CaAu<sub>3</sub>Sn [P4/nmm] was studied in r2SCAN meta-GGA, where its width of hyperbolic range equals 0.00 eV and its mean interband ε2 from 800 to 2500 nm equals 42.
Sc<sub>4</sub>CPSe<sub>2</sub> [P2/m] was studied in r2SCAN meta-GGA, where its width of hyperbolic range equals 0.08 eV and its mean interband ε2 from 800 to 2500 nm equals 1.5.
Hf2PdZn3 [Fmmm] was studied in r2SCAN meta-GGA, where its width of hyperbolic range equals 0.00 eV and its mean interband ε2 from 800 to 2500 nm equals 26.
Hf2CuZn [Amm2] was studied in r2SCAN meta-GGA, where its width of hyperbolic range equals 0.00 eV and its mean interband ε2 from 800 to 2500 nm equals 35.
Within r2SCAN meta-GGA, Li<sub>7</sub>Ba<sub>2</sub> [R-3m] is found to have a width of hyperbolic range of 0.00 eV and a mean interband ε2 from 800 to 2500 nm of 31.
YPd<sub>3</sub>Pt<sub>2</sub> [R-3m] was studied in r2SCAN meta-GGA, where its width of hyperbolic range equals 0.00 eV and its mean interband ε2 from 800 to 2500 nm equals 44.
LaAg<sub>2</sub>Sn<sub>2</sub> [P2<sub>1</sub>/m] was studied in r2SCAN meta-GGA, where its width of hyperbolic range equals 0.00 eV and its mean interband ε2 from 800 to 2500 nm equals 30.
Within r2SCAN meta-GGA, EuAuIn<sub>4</sub> [Cmcm] is found to have a width of hyperbolic range of 0.00 eV and a mean interband ε2 from 800 to 2500 nm of 56.